Calculated properties

PF3 (Ama2), -0.75% biaxial strain in the (100) plane by G0W0+BSE -> binding energy of the lowest Q = 0 exciton 2.829 eV, energy of the lowest optically active exciton 7.589 eV, n$_{BSE}$(589 nm) 1.403